DFT results

compound & space group & functional & atomic volume [Å3/atom] \\
\hline
RhAl$_{2}$Cu$_{2}$ & P4/m & PBEsol & 13 \\
Al$_{4}$NP$_{2}$As & Pmm2 & GFN1-xTB (tight binding) & 19 \\